Computed values

r2SCAN+rVV10 run on Ir(111)/double-layer graphene coincidence interface containing O, most stable site, one solute atom per 0.83 nm², matched at 13:16 surface cells, rotated by 13.9°, graphene strained by -0.5% and -0.5% (remark: an idealized interface, with no sites tried inside the graphene) finished: closest O-Ir separation at the solute atom = 2.01 angstrom, closest O-C separation at the solute atom = 2.46 angstrom, O solute charge from Bader analysis = -0.86 e, volume of the Voronoi polyhedron around the O solute = 13.7 Å³
DFT-r2SCAN run on O at the fcc Ir Σ9 (114)[1-10] symmetric tilt GB, preferred segregation site, areal solute density 1/1.25 nm⁻² finished: closest O-Ir separation at the solute atom = 2.06 angstrom, O solute charge from Bader analysis = -0.91 e, volume of the Voronoi polyhedron around the O solute = 14.2 Å³